Simulation summary

GGA-PBEsol run on (010) KAgO2 surface (P2_1/c), 7.4 Å thick finished: ionization energy = 4.07 eV
RPBE run on GeSn2N4 (Pm) finished: theoretical widest gap near the Fermi level = 0.446 eV, theoretical gap between filled and empty levels = 0.446 eV
GGA-PBE run on (11-20) TaGe2Sb surface (R3m), 7.3 Å thick finished: work function = 4.52 eV
GGA-PBE run on CdI2-type PtSe2, (0001) biaxial strain, ε∥ = -2% finished: density of states within about 0.4 eV of the Fermi level = 0.247 states/eV per atom
GGA-PBEsol run on Nb3CN2 (P-6m2), neutral N-on-C antisite, 24-atom cell finished: density of states within about 0.4 eV of the Fermi level = 0.359 states/eV per atom
LDA run on (100) IrSbS surface (Pmn2_1), 3.8 Å thick finished: theoretical band gap = 0.29 eV
PBE0@PBE run on Ca2Cl3Br (P-6m2), (11-20) surface, 9.4 Å film finished: theoretical smallest direct gap = 6.101 eV
r2SCAN+D3(BJ) run on Hf3SSe3Te2 (Cm) finished: mean spacing of the layers = 6.407 Å
GGA-PBE run on GeC2O6 (C222) finished: theoretical band gap = 4.00 eV
WC run on (0001) MnCo2 surface (P-3m1), 5.9 Å thick (remark: doubtful) finished: density of states within about 0.2 eV of the Fermi level = 1.552 states/eV per atom
GGA-PBE run on Pd3Sb2Se2 (C2/m) finished: theoretical band gap = 0.00 eV
r²SCAN run on Na3AgIn2 (Fd-3m), Ag-site Mg, sublattice concentration 1/4 finished: density of states within about 0.4 eV of the Fermi level = 0.331 states/eV per atom